With DFT-r2SCAN, we obtain for Mg4O5V [No. 166] a largest atom-resolved magnetic moment of 2.09 Bohr magnetons, a μ_0M of 0.00 T and a lowest energy among non-FM spin configurations, referenced to FM of -368 meV per magnetic atom.
Calculations on the (310) surface of Co7Al3 [C2/m] with DFT-r2SCAN yield an electron work function of 4.70 eV.